Simulation summary

Compound & Space group & Functional & m$_{e}$* [m0] \\
\hline
NaLi$_{2}$BiBr$_{6}$ & R3 & DFT (r2SCAN) & 1.01 \\
Mg$_{2}$Sb$_{2}$O$_{7}$ & C2/m & hybrid DFT (HSE06) & 0.37 \\